First-principles data

DFT-r2SCAN run on Ni2RuZn (P4/mmm) finished: ħω_p = 5.21 eV, √⟨v_F²⟩ = 4.39 ×10⁵ m/s, ρ·λ = 9.11 ×10⁻¹⁶ Ω m², smallest principal plasma frequency = 3.30 eV, highest plasma frequency ω_p in any direction = 5.94 eV, electrical resistivity times electron mean free path (ρ·λ) for transport along the best axis = 7.04 ×10⁻¹⁶ Ω m²
DFT-r2SCAN run on berlinite (aluminum phosphate) (P3121, No. 152) finished: aluminum 3p occupation number per atom = 0.7, barycentre of the filled part of the Al 3p band referenced to the valence band edge E_v = -4.32 eV, phosphorus 3p occupation number per atom = 1.1, barycentre of the filled part of the P 3p band referenced to the valence band edge E_v = -5.13 eV, oxygen 2p occupation number per atom = 5.1, barycentre of the filled part of the O 2p band referenced to the valence band edge E_v = -2.63 eV